CsIF₆ in R3̄, (112̄0) face, t_film = 8.1 Å by AM05 → calculated Eg^dir 4.173 eV
wolframite-type ScTaO4 in P2/c by DFT (LDA) → calculated Eg^dir 4.000 eV
ZnGeN2 in I-42d, (110) surface, 4.8 Å film by hybrid DFT (HSE06) → calculated Eg^dir 2.619 eV; vs experimental value: bulk ZnGeN2 (Pna21): band gap = 3.2 eV
La₂LuScO₆ in P3m1 by sX-LDA → calculated Eg^dir 5.218 eV